Calculated properties

| Crystal | Symmetry | Case | Functional | Electron affinity [eV] | expt. |
|---|---|---|---|---|---|
| baddeleyite-type TiO2 | P21/c | (100) surface, 14.1 Å film | HSEsol | 5.00 | TiO2 (rutile, P42/mnm): electron affinity 4 eV |